DFT results

Calculations on the intrinsic stacking fault on (111) in InP in F-43m (under 3% compressive strain along the plane's normal, counting the work against that constant stress, repeated every 46 Å) with TASK on r²SCAN geometries (remark: not checked against measurements; a shift away from the gap comes only from the repetition) yield a calculated decrease in band gap of -0.022 eV, a valence band maximum relative to that of the perfect crystal of -0.009 eV and a ΔE_c relative to the perfect crystal (positive = higher in energy) of 0.014 eV. Calculations on the intrinsic stacking fault on (111) in Ge in Fd-3m (under 3% tensile strain along the plane's normal, counting the work against that constant stress, repeated every 47 Å) with TASK on r²SCAN geometries (remark: not checked against measurements; a shift away from the gap comes only from the repetition) yield a calculated decrease in band gap of 0.021 eV, a valence band maximum relative to that of the perfect crystal of 0.027 eV and a ΔE_c relative to the perfect crystal (positive = higher in energy) of 0.006 eV. Calculations on the (111) CTB in carborundum (SiC) in F-43m (rotational twin, 3% compressive strain normal to the plane, including the work against the corresponding constant stress, periodic images 34 Å apart) with TASK on r²SCAN geometries (remark: not checked against measurements; a shift away from the gap comes only from the repetition; not converged with the faults' spacing) yield a calculated decrease in band gap of -0.064 eV, a valence band maximum relative to that of the perfect crystal of 0.004 eV and a ΔE_c relative to the perfect crystal (positive = higher in energy) of 0.069 eV. Calculations on the four-layer hexagonal inclusion on (111) in zinc telluride (ZnTe) in F-43m (for the pair of interfaces, repeat distance 57 Å) with r²SCAN (remark: not checked against measurements; a shift away from the gap comes only from the repetition) yield a calculated decrease in band gap of 0.003 eV, a valence band maximum relative to that of the perfect crystal of 0.017 eV and a ΔE_c relative to the perfect crystal (positive = higher in energy) of 0.014 eV. Calculations on the I_2 stacking fault on (0001) in beryllia (BeO) in P6_3mc (2% biaxial compressive strain in the plane, periodic repeat of 48 Å) with TASK on r²SCAN geometries (remark: not checked against measurements) yield a calculated decrease in band gap of 0.355 eV, a valence band maximum relative to that of the perfect crystal of 0.057 eV and a ΔE_c relative to the perfect crystal (positive = higher in energy) of -0.298 eV. With TASK on r²SCAN geometries, we obtain for the inclusion of four hexagonally stacked layers on (111) in GaN in F-43m (both faces together, repeated every 49 Å) (remark: not checked against measurements; a shift away from the gap comes only from the repetition) a calculated decrease in band gap of 0.083 eV, a valence band maximum relative to that of the perfect crystal of 0.090 eV and a ΔE_c relative to the perfect crystal (positive = higher in energy) of 0.006 eV. Calculations on the IDB* inversion domain boundary on (11-20) in gallium(III) phosphide (GaP) in P6_3mc (repeat distance 29 Å) with HSE06 on r²SCAN geometries (remark: not checked against measurements; a shift away from the gap comes only from the repetition) yield a calculated decrease in band gap of -0.004 eV, a valence band maximum relative to that of the perfect crystal of -0.014 eV and a ΔE_c relative to the perfect crystal (positive = higher in energy) of -0.010 eV. With TASK on r²SCAN geometries, we obtain for the (111) CTB in boron monoarsenide (BAs) in F-43m (rotational twin, ε_zz = +3% (z normal to the twin plane), with the work term at that fixed stress included, one twin every 34 Å) (remark: not checked against measurements; a shift away from the gap comes only from the repetition) a calculated decrease in band gap of -0.046 eV, a valence band maximum relative to that of the perfect crystal of 0.021 eV and a ΔE_c relative to the perfect crystal (positive = higher in energy) of 0.067 eV. Calculations on the (111) ISF in carbon (C) in Fd-3m (normal strain of −3% across the plane (negative = compressive), σ_⊥ held at the resulting value and its work included, one per 46 Å in a periodic cell) with TASK on r²SCAN geometries (remark: not checked against measurements; a shift away from the gap comes only from the repetition) yield a calculated decrease in band gap of -0.053 eV, a valence band maximum relative to that of the perfect crystal of -0.024 eV and a ΔE_c relative to the perfect crystal (positive = higher in energy) of 0.029 eV. Calculations on the IDB* inversion domain boundary on (10-10) in zinc(II) oxide (ZnO) in P6_3mc (2% biaxial compressive strain in the plane, periodic repeat of 32 Å) with TASK on r²SCAN geometries (remark: not checked against measurements; a shift away from the gap comes only from the repetition) yield a calculated decrease in band gap of 0.014 eV, a valence band maximum relative to that of the perfect crystal of 0.025 eV and a ΔE_c relative to the perfect crystal (positive = higher in energy) of 0.011 eV. Calculations on the extrinsic SF on (0001) in gallium(III) arsenide (GaAs) in P6_3mc (repeat distance 56 Å) with r²SCAN (remark: not checked against measurements; a shift away from the gap comes only from the repetition) yield a calculated decrease in band gap of 0.005 eV, a valence band maximum relative to that of the perfect crystal of -0.010 eV and a ΔE_c relative to the perfect crystal (positive = higher in energy) of -0.015 eV. With r²SCAN, we obtain for the (111) CTB in cadmium(II) telluride (CdTe) in F-43m (rotational twin, ε_zz = +3% (z normal to the twin plane), with the work term at that fixed stress included, one twin every 35 Å) (remark: not checked against measurements; a shift away from the gap comes only from the repetition) a calculated decrease in band gap of -0.003 eV, a valence band maximum relative to that of the perfect crystal of 0.002 eV and a ΔE_c relative to the perfect crystal (positive = higher in energy) of 0.005 eV.